Formula	Symmetry	Case	Functional	Remark	Isotropic ²⁹Si hyperfine coupling a [MHz]	Axial ²⁹Si hyperfine coupling b (A∥ = a + 2b) [MHz]
beta-Si3N4	P63/m	interstitial N, charge 0, spin 1/2, about Cs symmetry, nucleus: Si with 4 N at 1.68 to 1.71 Å, 1.68 Å from the atom with the most spin	DD-PBE0 on HSE06 geometries	the isotropic part lacks core polarization	17.5	-1.13